amorphous In-Zn-O with In:Zn = 1:5, Zn atom (bonded to 4 O at 1.92 to 2.02 Å) (the lower in coupling of 2 such), defect-free, quenched sample 5; r²SCAN with semicore states (remark: such values missed their lab check; a learned potential made the glass); nuclear quadrupole coupling constant C_Q of ⁶⁷Zn: -18.9 MHz
amorphous In-Zn-O with In:Zn = 1:2, Zn atom (bonded to 4 O; 3.99 Å from the defect) at interstitial H (charge -1; as H on metal; nearest metals Zn at 1.7 Å, Zn at 2.0 Å, In at 2.0 Å, In at 2.8 Å and Zn at 3.3 Å); r²SCAN (remark: such values missed their lab check; a learned potential made the glass; it may ionize in a larger cell; usually not the lowest form at this charge; the sign means little, as η is near 1); nuclear quadrupole coupling constant C_Q of ⁶⁷Zn: 19.4 MHz; quadrupolar asymmetry: 0.97